BaAgIn6 [P4/mmm] by PET-MAD-S 1.6 (machine-learned potential) => formation energy per atom -0.37 eV/atom
Zr$_6$CuBi$_2$ [P-62m] by r2SCAN-L => formation energy per atom -0.30 eV/atom
LiAu2F4 [Fd-3m] by DFT-PBEsol => formation energy per atom -1.03 eV/atom
NbPt$_3$ [Pm-3m] by DFT-r2SCAN => formation energy per atom -0.56 eV/atom
AlAgMo2O8 [P-3m1] by DFT-HSE06 => formation energy per atom -1.96 eV/atom
Sn$_3$Se$_2$Te [P2/m] by LAK (remark: doubtful: it includes the strain energy of another functional's geometry) => formation energy per atom -0.22 eV/atom
zircon LuVO$_4$ by DFT-r2SCAN => formation energy per atom -3.28 eV/atom
K$_6$AsBi [P-6m2] by TPSS (remark: doubtful: it includes the strain energy of another functional's geometry) => formation energy per atom -0.36 eV/atom
RhPdIn2 [P4/mmm], started as P4/mmm (form 2) by PET-OMat-S (machine-learned potential) => formation energy per atom -0.44 eV/atom
CoIr3Ge2 [P-6m2] by DFT-PBEsol => formation energy per atom -0.04 eV/atom
ordered Mg$_{0.125}$Cd$_{0.875}$Te [I-42m] by vdW-DF (remark: doubtful: it includes the strain energy of another functional's geometry) => formation energy per atom -0.50 eV/atom
CoRuNi$_4$Zn$_2$C$_2$ [I4/mmm] by rev-vdW-DF2 (remark: doubtful: it includes the strain energy of another functional's geometry) => formation energy per atom -0.05 eV/atom
Ta3HfO8 [P2/c] by DFT-r2SCAN => formation energy per atom -2.82 eV/atom
CdSc$_2$SiO$_6$ [R3] by DFT-PBEsol => formation energy per atom -2.80 eV/atom
BiSF [P3m1] by SevenNet-l3i5+D3(BJ) (machine-learned potential) => formation energy per atom -1.32 eV/atom
NbSe [P-6m2] by DFT (LDA) (remark: doubtful: it includes the strain energy of another functional's geometry) => formation energy per atom -0.59 eV/atom
SnTiO$_3$ [I4/m] by DFT-r2SCAN => formation energy per atom -2.54 eV/atom
Cs$_2$TlI$_3$ [Immm] by DFT-PBEsol => formation energy per atom -1.37 eV/atom
SrPbH6 [R-3] by PBEsol+D3(BJ) (remark: doubtful: it includes the strain energy of another functional's geometry) => formation energy per atom 0.12 eV/atom
Ba$_5$Bi$_2$O$_2$ [P4/mmm] by SevenNet-0 (machine-learned potential) => formation energy per atom -1.69 eV/atom
Zn$_2$HgS$_2$Te [Imm2] by DFT-PBEsol => formation energy per atom -0.47 eV/atom
K$_2$HgSnS$_4$ [C2] by MACE-MPA-0 (machine-learned potential) => formation energy per atom -0.74 eV/atom
VW$_7$ [P4/mmm] by PET-OMat-S (machine-learned potential) => formation energy per atom -0.05 eV/atom
VNi$_8$ [I4/mmm] by DFT (LDA) (remark: doubtful: it includes the strain energy of another functional's geometry) => formation energy per atom -0.13 eV/atom
Ba$_2$CoZnN [P4/mmm] by DFT-PBEsol => formation energy per atom -0.34 eV/atom
KBiHf$_2$O$_6$ [R3] by MACE-MPA-0 (machine-learned potential) => formation energy per atom -2.85 eV/atom
Cd4BeS5 [I-4m2] by PET-MAD-S 1.6+D3(BJ) (machine-learned potential) => formation energy per atom -0.89 eV/atom
PbHg$_2$Se$_2$Te [Immm] by TM (remark: doubtful: it includes the strain energy of another functional's geometry) => formation energy per atom -0.18 eV/atom
ordered KGeBr$_2$I$_{0.5}$Cl$_{0.5}$ [Pm] by SevenNet-l3i5+D3(BJ) (machine-learned potential) => formation energy per atom -1.27 eV/atom
In$_2$Zn$_2$O$_5$ [P-3m1] by AM05 (remark: doubtful: it includes the strain energy of another functional's geometry) => formation energy per atom -1.36 eV/atom
Pb5C2Ge3 [R3m] by DFT-HSE06 (remark: doubtful: it includes the strain energy of another functional's geometry) => formation energy per atom 0.94 eV/atom
ScCuZnAl [F-43m] by DFT-HSE06 => formation energy per atom -0.40 eV/atom